r²SCAN gives Mg3 O7 Ti2 (Cmc21) (remark: signs depend on the cell's orientation) a r33^ion of 26.7 pm/V, a r42^ion of 13.5 pm/V, a r23^ion of 10.5 pm/V, a r13^ion of 4.77 pm/V and a r51^ion of 0.70 pm/V.